Computed values

At the HISS level, interstitial H near the interface of SiO2 on relaxed Si0.25Ge0.75(001) (5.7 Å into the amorphous SiO2 from interface 2, bonded to 1 O at charge +1, bonded to 1 Si at charge -1) (remark: one site in one model; its depth differs with its charge; the same calculation in HSE06 missed its lab check) shows a thermodynamic charge transition level ε(+1/-1) referenced to the Si$_{0.25}$Ge$_{0.75}$ valence band maximum of 0.36 eV.